Computed values

OCCHCO* on Co(0001) / rev-vdW-DF2 / sum of net atomic Bader charges over the adsorbate: -1.20 e / work function change upon adsorption at one adsorbate per 0.85 nm²: 0.07 eV / harmonic ν_max of the adsorbate: 3030 cm^-1